Calculated properties

RPBE//r2SCAN+rVV10 gives tris(acetylacetonato)ruthenium adsorbed on bare cubic-phase TaN(100) with a distortion (1.54 nm² cell) (remark: not checked against measurements; a structure isn't fully relaxed; crowded by its periodic images; its electronic state is in doubt; the adsorbed molecule has a nearly broken bond; the ideal slab's distortion is peculiar to this cell) a molecular adsorption energy (negative if bound) of -1.67 eV.